Simulation summary

Compound  Symmetry  Case  Method  Result
Y5PdCu4  P4/mmm  (110) facet, 9.7 Å slab  PBEsol  vacuum work function 3.25 eV
Ta2WCo9  P-3m1  (0001) facet, 12.4 Å slab  PBEsol  surface energy γ 3.07 J m⁻²
Ti4AlAsN2  P-6m2  neutral aluminum interstitial (Al_i), 32-atom host supercell  SG4  DOS near EF (about ±0.4 eV) 0.488 states/eV per atom
Y6TaO12  R-3  S substituting for O (next to 4 Y), 8.33% S  r²SCAN-L  DOS near EF (about ±0.4 eV) 0.179 states/eV per atom